Simulation summary

Crystal	Space group	Case	Theory	Energy relative to the unstrained cell [meV/atom]	Mean in-plane stress, positive in tension [GPa]
MgPb3S3Se	R3m	+3% biaxial strain in the (0001) plane	BLYP	11.85	2.226